{"formula": "4H-SiC", "sg": "No. 186", "case": "complex of the C self-interstitial and interstitial H, net spin 1 μB at charge 0 and 0 μB at charge -1, in a metastable form at charge -1", "xc": "HISS + one-dimensional multiphonon theory with HSE06 coupling", "remark": "such values missed their lab check badly, and real capture can be far faster", "direct multiphonon-emission cross section for conduction-band electron capture at 300 K, q = 0 [cm²]": 5.4e-16}
{"formula": "alpha-Al2O3", "case": "Al-site Ni, net spin 2 μB at charge -1 and 1 μB at charge -2", "xc": "DD-r2SCAN + one-dimensional multiphonon theory with HSE06 coupling", "remark": "other routes probably dominate; depends on where the coupling is taken; such values missed their lab check badly, and real capture can be far faster", "direct multiphonon-emission cross section for conduction-band electron capture at 300 K, q = -1 [cm²]": 4e-19}
{"formula": "diamond cubic Si", "case": "complex of a substitutional Au atom and a substitutional Se atom, net spin 2 μB at charge +1 and 1 μB at charge 0", "xc": "HISS + one-dimensional multiphonon theory with HSE06 coupling", "remark": "the spin is unsure; from an extrapolated curve; such values missed their lab check badly, and real capture can be far faster", "direct non-radiative multiphonon capture cross-section for holes at 300 K, defect initially in charge state 0 [cm²]": 5.8e-19}
{"formula": "α-GaN", "case": "complex of Ga-site Zn and the Ga vacancy, net spin 2 μB at charge -2 and 1 μB at charge -3, in a metastable form at charge -3", "xc": "r2SCAN + one-dimensional multiphonon theory with HSE06 coupling", "remark": "the pair isn't bound at some charges; from an extrapolated curve; other routes probably dominate; such values missed their lab check badly, and real capture can be far faster", "direct non-radiative multiphonon capture cross-section for holes at 300 K, defect initially in charge state -3 [cm²]": 9.4e-23}
{"formula": "HfO2", "sg": "Pca21", "case": "Mg on Hf's site, net spin 1 μB at charge -1 and 0 μB at charge -2", "xc": "r2SCAN + one-dimensional multiphonon theory with HSE06 coupling", "remark": "one charge is never the lowest (negative U); from an extrapolated curve; near or past the s-wave limit, so it only shows fast capture; such values missed their lab check badly, and real capture can be far faster", "direct non-radiative multiphonon capture cross-section for holes at 300 K, defect initially in charge state -2 [cm²]": 1e-13}